DFT results

one CH4 molecule on freestanding h-BN monolayer with a 13-atom hole formed by removing the three rings about one B, its 9 dangling-bond rim atoms each capped by one H, in its physisorption well on the way out
functional: r2SCAN+rVV10
calculated band gap at Γ for a periodic sheet of 92 atoms: 5.05 eV

one Ne atom on free-standing monolayer 1H-MoS2 with a vacancy of one Mo and three of its S neighbours (cut from the upper face), permeation TS
functional: r2SCAN+rVV10
remark: the defect has reconstructed, with an atom moved to another site
calculated band gap at Γ for a periodic sheet of 77 atoms: 0.63 eV